optB88-vdW on rev-vdW-DF2 geometries gives an ordered monolayer of the sulfonic acid C12H26O3S (R-SO3H → RSO3* + ½ H2, R = dodecyl) on pristine (111) facet of Al (3.63 molecules per nm², 1 per cell) (remark: not checked against measurements; a thicker slab binds a little more weakly) a reaction energy per molecule (from the uncoated surface and the gas, negative if favourable) of -3.62 eV.